DFT results

Within collision-limit rate theory on PBE0-D3(BJ)//ωB97X-D3(BJ), the gas-phase ligand exchange AlCl3 + SiH3N(CH3)2 → Al(N(CH3)2)Cl2 + SiH3Cl (remark: not checked against measurements; no saddle was found, and the real rate may be far lower; the pair may be trapped as a complex) is found to have an upper limit to log₁₀ k at 100 °C (high-pressure limit, k in cm³ molecule⁻¹ s⁻¹) of -11.5, an upper limit to log₁₀ k at 200 °C (high-pressure limit, k in cm³ molecule⁻¹ s⁻¹) of -11.1, an upper limit to log₁₀ k at 300 °C (high-pressure limit, k in cm³ molecule⁻¹ s⁻¹) of -10.9 and an upper limit to log₁₀ k at 400 °C (high-pressure limit, k in cm³ molecule⁻¹ s⁻¹) of -10.8.
gas-phase ligand exchange between Ta(CH3)3Cl2 and AlH3 to form TaH(CH3)3Cl and AlH2Cl was studied in collision-limit rate theory on PBE0-D3(BJ)//ωB97X-D3(BJ) (remark: not checked against measurements; no saddle was found, and the real rate may be far lower), where its upper limit to log₁₀ k at 100 °C (high-pressure limit, k in cm³ molecule⁻¹ s⁻¹) equals -10.9, its upper limit to log₁₀ k at 200 °C (high-pressure limit, k in cm³ molecule⁻¹ s⁻¹) equals -10.2, its upper limit to log₁₀ k at 300 °C (high-pressure limit, k in cm³ molecule⁻¹ s⁻¹) equals -9.8 and its upper limit to log₁₀ k at 400 °C (high-pressure limit, k in cm³ molecule⁻¹ s⁻¹) equals -9.6.
the gas-phase ligand exchange NbF5 + Al(CH3)2Cl → NbClF4 + Al(CH3)2F was studied in collision-limit rate theory on r2SCAN-D4//ωB97X-D3(BJ) (remark: not checked against measurements; no saddle was found, and the real rate may be far lower; the pair may be trapped as a complex), where its upper limit to log₁₀ k at 100 °C (high-pressure limit, k in cm³ molecule⁻¹ s⁻¹) equals -10.0, its upper limit to log₁₀ k at 200 °C (high-pressure limit, k in cm³ molecule⁻¹ s⁻¹) equals -9.8, its upper limit to log₁₀ k at 300 °C (high-pressure limit, k in cm³ molecule⁻¹ s⁻¹) equals -9.7 and its upper limit to log₁₀ k at 400 °C (high-pressure limit, k in cm³ molecule⁻¹ s⁻¹) equals -9.7.
the gas-phase ligand exchange AlF3 + BH3 → AlHF2 + BH2F was studied in collision-limit rate theory on PBE0-D3(BJ)//ωB97X-D3(BJ) (remark: not checked against measurements; no saddle was found, and the real rate may be far lower), where its upper limit to log₁₀ k at 100 °C (high-pressure limit, k in cm³ molecule⁻¹ s⁻¹) equals -9.8, its upper limit to log₁₀ k at 200 °C (high-pressure limit, k in cm³ molecule⁻¹ s⁻¹) equals -9.6, its upper limit to log₁₀ k at 300 °C (high-pressure limit, k in cm³ molecule⁻¹ s⁻¹) equals -9.4 and its upper limit to log₁₀ k at 400 °C (high-pressure limit, k in cm³ molecule⁻¹ s⁻¹) equals -9.3.
the gas-phase protolysis Co(tmeda)Cl2 + N2H4 → Co(NH2NH)(tmeda)Cl + HCl (tmeda: tetramethylethylenediamine) was studied in collision-limit rate theory on PBE0-D3(BJ)//ωB97X-D3(BJ) (remark: the same calculation in ωB97M-V missed its lab check on rates; no saddle was found, and the real rate may be far lower), where its upper limit to log₁₀ k at 100 °C (high-pressure limit, k in cm³ molecule⁻¹ s⁻¹) equals -27.8, its upper limit to log₁₀ k at 200 °C (high-pressure limit, k in cm³ molecule⁻¹ s⁻¹) equals -24.0, its upper limit to log₁₀ k at 300 °C (high-pressure limit, k in cm³ molecule⁻¹ s⁻¹) equals -21.5 and its upper limit to log₁₀ k at 400 °C (high-pressure limit, k in cm³ molecule⁻¹ s⁻¹) equals -19.7.
Within collision-limit rate theory on PBE0-D3(BJ)//ωB97X-D3(BJ), the homogeneous gas-phase protolytic reaction between ScBr3 and CH3OH producing Sc(CH3O)Br2 and HBr (remark: the same calculation in ωB97M-V missed its lab check on rates; no saddle was found, and the real rate may be far lower; the pair may be trapped as a complex) is found to have an upper limit to log₁₀ k at 100 °C (high-pressure limit, k in cm³ molecule⁻¹ s⁻¹) of -11.1, an upper limit to log₁₀ k at 200 °C (high-pressure limit, k in cm³ molecule⁻¹ s⁻¹) of -10.7, an upper limit to log₁₀ k at 300 °C (high-pressure limit, k in cm³ molecule⁻¹ s⁻¹) of -10.5 and an upper limit to log₁₀ k at 400 °C (high-pressure limit, k in cm³ molecule⁻¹ s⁻¹) of -10.3.
the gas-phase reaction SiCl(CH3)3 + Si(O)(OSiH3)2 → Si(CH3)3(OSiCl(OSiH3)2) (second reactant: a molecular model of a silanone, which is an Si=O; surface modeled: silica) was studied in collision theory for hard spheres 5 Å across (remark: not checked against measurements; no saddle was found, and the real rate may be far lower), where its upper limit to log₁₀ k at 100 °C (high-pressure limit, k in cm³ molecule⁻¹ s⁻¹) equals -9.5, its upper limit to log₁₀ k at 200 °C (high-pressure limit, k in cm³ molecule⁻¹ s⁻¹) equals -9.5, its upper limit to log₁₀ k at 300 °C (high-pressure limit, k in cm³ molecule⁻¹ s⁻¹) equals -9.5 and its upper limit to log₁₀ k at 400 °C (high-pressure limit, k in cm³ molecule⁻¹ s⁻¹) equals -9.4.
Within collision theory for hard spheres 5 Å across, the gas-phase ligand exchange Ga(CH3)3 + AlH3 → GaH(CH3)2 + AlH2(CH3) (remark: not checked against measurements; no saddle was found, and the real rate may be far lower) is found to have an upper limit to log₁₀ k at 100 °C (high-pressure limit, k in cm³ molecule⁻¹ s⁻¹) of -9.3, an upper limit to log₁₀ k at 200 °C (high-pressure limit, k in cm³ molecule⁻¹ s⁻¹) of -9.3, an upper limit to log₁₀ k at 300 °C (high-pressure limit, k in cm³ molecule⁻¹ s⁻¹) of -9.3 and an upper limit to log₁₀ k at 400 °C (high-pressure limit, k in cm³ molecule⁻¹ s⁻¹) of -9.2.
Within collision-limit rate theory on PW6B95-D3(BJ)//ωB97X-D3(BJ), the gas-phase protolysis NiCl2 + CH3OH → Ni(CH3O)Cl + HCl (remark: the same calculation in ωB97M-V missed its lab check on rates; no saddle was found, and the real rate may be far lower) is found to have an upper limit to log₁₀ k at 100 °C (high-pressure limit, k in cm³ molecule⁻¹ s⁻¹) of -16.1, an upper limit to log₁₀ k at 200 °C (high-pressure limit, k in cm³ molecule⁻¹ s⁻¹) of -14.6, an upper limit to log₁₀ k at 300 °C (high-pressure limit, k in cm³ molecule⁻¹ s⁻¹) of -13.5 and an upper limit to log₁₀ k at 400 °C (high-pressure limit, k in cm³ molecule⁻¹ s⁻¹) of -12.8.
the gas-phase reaction Al(CH3CH(CH3)O)(CH3)2 + Si(OH)(OSiH3)3 → Al(CH3)2(OH) + Si(OSiH3)3(OCH(CH3)2) (second reactant: a molecular model of a lone silanol; surface modeled: silica) was studied in collision-limit rate theory on ωB97M-V//ωB97X-D3(BJ) (remark: not checked against measurements; no saddle was found, and the real rate may be far lower), where its upper limit to log₁₀ k at 100 °C (high-pressure limit, k in cm³ molecule⁻¹ s⁻¹) equals -9.9, its upper limit to log₁₀ k at 200 °C (high-pressure limit, k in cm³ molecule⁻¹ s⁻¹) equals -10.0, its upper limit to log₁₀ k at 300 °C (high-pressure limit, k in cm³ molecule⁻¹ s⁻¹) equals -10.0 and its upper limit to log₁₀ k at 400 °C (high-pressure limit, k in cm³ molecule⁻¹ s⁻¹) equals -10.1.
Within collision theory for hard spheres 5 Å across, gas-phase ligand exchange between MoBr4 and AlH(CH3)2 to form MoHBr3 and Al(CH3)2Br (remark: not checked against measurements; no saddle was found, and the real rate may be far lower) is found to have an upper limit to log₁₀ k at 100 °C (high-pressure limit, k in cm³ molecule⁻¹ s⁻¹) of -9.5, an upper limit to log₁₀ k at 200 °C (high-pressure limit, k in cm³ molecule⁻¹ s⁻¹) of -9.5, an upper limit to log₁₀ k at 300 °C (high-pressure limit, k in cm³ molecule⁻¹ s⁻¹) of -9.4 and an upper limit to log₁₀ k at 400 °C (high-pressure limit, k in cm³ molecule⁻¹ s⁻¹) of -9.4.
the bimolecular gas-phase abstraction step CH3 + SiH2I2 → CH3I + SiH2I was studied in collision-limit rate theory on ωB97M-V//ωB97X-D3(BJ) (remark: no saddle was found, and the real rate may be far lower; a second search found a slower path, over a saddle), where its upper limit to log₁₀ k at 100 °C (high-pressure limit, k in cm³ molecule⁻¹ s⁻¹) equals -18.3, its upper limit to log₁₀ k at 200 °C (high-pressure limit, k in cm³ molecule⁻¹ s⁻¹) equals -16.2, its upper limit to log₁₀ k at 300 °C (high-pressure limit, k in cm³ molecule⁻¹ s⁻¹) equals -14.9 and its upper limit to log₁₀ k at 400 °C (high-pressure limit, k in cm³ molecule⁻¹ s⁻¹) equals -14.0.
Within collision-limit rate theory on PBE0-D3(BJ)//ωB97X-D3(BJ), the gas-phase ligand exchange Al(CH3CH(CH3)O)(CH3)2 + SiH3N(CH3)2 → Al(N(CH3)2)(CH3)2 + SiH3OCH(CH3)2 (remark: not checked against measurements; no saddle was found, and the real rate may be far lower) is found to have an upper limit to log₁₀ k at 100 °C (high-pressure limit, k in cm³ molecule⁻¹ s⁻¹) of -11.2, an upper limit to log₁₀ k at 200 °C (high-pressure limit, k in cm³ molecule⁻¹ s⁻¹) of -10.9, an upper limit to log₁₀ k at 300 °C (high-pressure limit, k in cm³ molecule⁻¹ s⁻¹) of -10.7 and an upper limit to log₁₀ k at 400 °C (high-pressure limit, k in cm³ molecule⁻¹ s⁻¹) of -10.6.
Within collision-limit rate theory on PBE0-D3(BJ)//ωB97X-D3(BJ), gas-phase ligand exchange between ScCl3 and Al(C2H5)3 to form Sc(C2H5)Cl2 and Al(C2H5)2Cl (remark: not checked against measurements; no saddle was found, and the real rate may be far lower; the pair may be trapped as a complex) is found to have an upper limit to log₁₀ k at 100 °C (high-pressure limit, k in cm³ molecule⁻¹ s⁻¹) of -11.6, an upper limit to log₁₀ k at 200 °C (high-pressure limit, k in cm³ molecule⁻¹ s⁻¹) of -11.0, an upper limit to log₁₀ k at 300 °C (high-pressure limit, k in cm³ molecule⁻¹ s⁻¹) of -10.5 and an upper limit to log₁₀ k at 400 °C (high-pressure limit, k in cm³ molecule⁻¹ s⁻¹) of -10.2.
Within collision-limit rate theory on CCSD(T)//ωB97X-D3(BJ), the gas-phase ligand exchange NbBr5 + AlCl3 → NbBr4Cl + AlBrCl2 (remark: not checked against measurements; no saddle was found, and the real rate may be far lower) is found to have an upper limit to log₁₀ k at 100 °C (high-pressure limit, k in cm³ molecule⁻¹ s⁻¹) of -9.8, an upper limit to log₁₀ k at 200 °C (high-pressure limit, k in cm³ molecule⁻¹ s⁻¹) of -9.7, an upper limit to log₁₀ k at 300 °C (high-pressure limit, k in cm³ molecule⁻¹ s⁻¹) of -9.7 and an upper limit to log₁₀ k at 400 °C (high-pressure limit, k in cm³ molecule⁻¹ s⁻¹) of -9.6.
Within collision-limit rate theory on CCSD(T)//ωB97X-D3(BJ), gas-phase ligand exchange between Ga(CH3)3 and Al(CH3)2Cl to form Ga(CH3)2Cl and Al(CH3)3 (remark: not checked against measurements; no saddle was found, and the real rate may be far lower) is found to have an upper limit to log₁₀ k at 100 °C (high-pressure limit, k in cm³ molecule⁻¹ s⁻¹) of -13.3, an upper limit to log₁₀ k at 200 °C (high-pressure limit, k in cm³ molecule⁻¹ s⁻¹) of -12.5, an upper limit to log₁₀ k at 300 °C (high-pressure limit, k in cm³ molecule⁻¹ s⁻¹) of -11.9 and an upper limit to log₁₀ k at 400 °C (high-pressure limit, k in cm³ molecule⁻¹ s⁻¹) of -11.5.
the gas-phase abstraction SiH3CH3 + Br → SiH2CH3 + HBr was studied in collision-limit rate theory on PBE0-D3(BJ)//ωB97X-D3(BJ) (remark: no saddle was found, and the real rate may be far lower), where its upper limit to log₁₀ k at 100 °C (high-pressure limit, k in cm³ molecule⁻¹ s⁻¹) equals -9.6, its upper limit to log₁₀ k at 200 °C (high-pressure limit, k in cm³ molecule⁻¹ s⁻¹) equals -9.4, its upper limit to log₁₀ k at 300 °C (high-pressure limit, k in cm³ molecule⁻¹ s⁻¹) equals -9.4 and its upper limit to log₁₀ k at 400 °C (high-pressure limit, k in cm³ molecule⁻¹ s⁻¹) equals -9.3.
Within collision-limit rate theory on CCSD(T)//ωB97X-D3(BJ), the gas-phase ligand exchange ZrCl4 + Al(CH3)3 → Zr(CH3)Cl3 + Al(CH3)2Cl (remark: not checked against measurements; no saddle was found, and the real rate may be far lower; a second search found a slower path, over a saddle) is found to have an upper limit to log₁₀ k at 100 °C (high-pressure limit, k in cm³ molecule⁻¹ s⁻¹) of -10.3, an upper limit to log₁₀ k at 200 °C (high-pressure limit, k in cm³ molecule⁻¹ s⁻¹) of -10.0, an upper limit to log₁₀ k at 300 °C (high-pressure limit, k in cm³ molecule⁻¹ s⁻¹) of -9.7 and an upper limit to log₁₀ k at 400 °C (high-pressure limit, k in cm³ molecule⁻¹ s⁻¹) of -9.6.
the homogeneous gas-phase protolytic reaction between Al(CH3)2Cl and N2H4 producing Al(NH2NH)(CH3)2 and HCl was studied in collision-limit rate theory on ωB97M-V//ωB97X-D3(BJ) (remark: this method missed its lab check on rates; no saddle was found, and the real rate may be far lower; the pair may be trapped as a complex; a second search found a slower path, over a saddle), where its upper limit to log₁₀ k at 100 °C (high-pressure limit, k in cm³ molecule⁻¹ s⁻¹) equals -20.6, its upper limit to log₁₀ k at 200 °C (high-pressure limit, k in cm³ molecule⁻¹ s⁻¹) equals -18.4, its upper limit to log₁₀ k at 300 °C (high-pressure limit, k in cm³ molecule⁻¹ s⁻¹) equals -16.9 and its upper limit to log₁₀ k at 400 °C (high-pressure limit, k in cm³ molecule⁻¹ s⁻¹) equals -15.8.
gas-phase ligand exchange between WO2Cl2 and BH3 to form WH(O)2Cl and BH2Cl was studied in collision-limit rate theory on PW6B95-D3(BJ)//ωB97X-D3(BJ) (remark: not checked against measurements; no saddle was found, and the real rate may be far lower), where its upper limit to log₁₀ k at 100 °C (high-pressure limit, k in cm³ molecule⁻¹ s⁻¹) equals -12.2, its upper limit to log₁₀ k at 200 °C (high-pressure limit, k in cm³ molecule⁻¹ s⁻¹) equals -11.3, its upper limit to log₁₀ k at 300 °C (high-pressure limit, k in cm³ molecule⁻¹ s⁻¹) equals -10.8 and its upper limit to log₁₀ k at 400 °C (high-pressure limit, k in cm³ molecule⁻¹ s⁻¹) equals -10.4.
the homogeneous gas-phase protolytic reaction between ZnCl2 and N2H4 producing Zn(NH2NH)Cl and HCl was studied in collision-limit rate theory on CCSD(T)//ωB97X-D3(BJ) (remark: the same calculation in ωB97M-V missed its lab check on rates; no saddle was found, and the real rate may be far lower), where its upper limit to log₁₀ k at 100 °C (high-pressure limit, k in cm³ molecule⁻¹ s⁻¹) equals -23.5, its upper limit to log₁₀ k at 200 °C (high-pressure limit, k in cm³ molecule⁻¹ s⁻¹) equals -20.3, its upper limit to log₁₀ k at 300 °C (high-pressure limit, k in cm³ molecule⁻¹ s⁻¹) equals -18.2 and its upper limit to log₁₀ k at 400 °C (high-pressure limit, k in cm³ molecule⁻¹ s⁻¹) equals -16.7.
the homogeneous gas-phase protolytic reaction between IrCl(CO)3 and HCOOH producing Ir(HCOO)(CO)3 and HCl was studied in collision-limit rate theory on r2SCAN-D4//ωB97X-D3(BJ) (remark: the same calculation in ωB97M-V missed its lab check on rates; no saddle was found, and the real rate may be far lower; a second search found a slower path, over a saddle), where its upper limit to log₁₀ k at 100 °C (high-pressure limit, k in cm³ molecule⁻¹ s⁻¹) equals -15.7, its upper limit to log₁₀ k at 200 °C (high-pressure limit, k in cm³ molecule⁻¹ s⁻¹) equals -14.6, its upper limit to log₁₀ k at 300 °C (high-pressure limit, k in cm³ molecule⁻¹ s⁻¹) equals -13.9 and its upper limit to log₁₀ k at 400 °C (high-pressure limit, k in cm³ molecule⁻¹ s⁻¹) equals -13.4.
Within collision theory for hard spheres 5 Å across, the gas-phase ligand exchange ZrF4 + AlCl3 → ZrClF3 + AlCl2F (remark: not checked against measurements; no saddle was found, and the real rate may be far lower; the pair may be trapped as a complex) is found to have an upper limit to log₁₀ k at 100 °C (high-pressure limit, k in cm³ molecule⁻¹ s⁻¹) of -9.6, an upper limit to log₁₀ k at 200 °C (high-pressure limit, k in cm³ molecule⁻¹ s⁻¹) of -9.6, an upper limit to log₁₀ k at 300 °C (high-pressure limit, k in cm³ molecule⁻¹ s⁻¹) of -9.5 and an upper limit to log₁₀ k at 400 °C (high-pressure limit, k in cm³ molecule⁻¹ s⁻¹) of -9.5.
Within collision theory for hard spheres 5 Å across, the gas-phase ligand exchange RhCl(CO)2 + Al(C2H5)3 → Rh(C2H5)(CO)2 + Al(C2H5)2Cl (remark: not checked against measurements; no saddle was found, and the real rate may be far lower) is found to have an upper limit to log₁₀ k at 100 °C (high-pressure limit, k in cm³ molecule⁻¹ s⁻¹) of -9.6, an upper limit to log₁₀ k at 200 °C (high-pressure limit, k in cm³ molecule⁻¹ s⁻¹) of -9.5, an upper limit to log₁₀ k at 300 °C (high-pressure limit, k in cm³ molecule⁻¹ s⁻¹) of -9.5 and an upper limit to log₁₀ k at 400 °C (high-pressure limit, k in cm³ molecule⁻¹ s⁻¹) of -9.5.